First-principles data

baddeleyite-type hafnia, defect pair of interstitial nitrogen and a zirconium-on-hafnium substitution (Nᵢ–Zr_Hf), charge 0, spin 1/2, about C1 symmetry, nucleus: O with 1 Zr at 2.05 Å and 2 Hf at 2.06 to 2.10 Å, 3.67 Å from the atom with the most spin by r²SCAN on HSE06 geometries (remark: this charge is never the stable one) -> quadrupole coupling eQVzz/h of ¹⁷O -0.79 MHz, net spin on the atom (in its Voronoi cell) 0.010 electrons